Simulation summary

Formula, Space group, System, Theory, Result
Nb4VGa3, I4/mcm, "(101) surface, 6.7 Å film", DFT-PBEsol, density of states within about 0.2 eV of the Fermi energy 0.860 states/eV per atom
Pt2 Se2 Y7, No. 44, "(010)-oriented surface, 7.5 Å film", DFT-HSE06, work function 3.5 eV
Mo5 Nb6 Ru1, No. 71, "(001)-oriented surface, 13.5 Å film", DFT-PBEsol, density of states within about 0.2 eV of the Fermi energy 0.740 states/eV per atom
Co2Te2ClBr, Pmm2, -, rVV10, largest local magnetic moment (spin contribution) 0.101 Bohr magnetons
C6 Hf7 N2 Ti1, No. 8, -, DFT-r2SCAN, density of states within about 0.4 eV of the Fermi energy 0.141 states/eV per atom
Cd2 Se1 Te1, No. 26, "Se-site Sb, 1 in 8", DFT-r2SCAN, substitutional energy 2.2 eV
As1 Nb1 P1 Ta1, No. 1, "neutral antisite P on the As sublattice (next to 2 Nb and 4 Ta), 24-atom cell", DFT-r2SCAN, average outward displacement of the defect's nearest neighbors -0.044 Å; max. displacement of host atoms 0.048 Å
Ni4 Pd1 S8, No. 216, "(001)-oriented surface, 9.4 Å film", WC, density of states within about 0.2 eV of the Fermi energy 0.550 states/eV per atom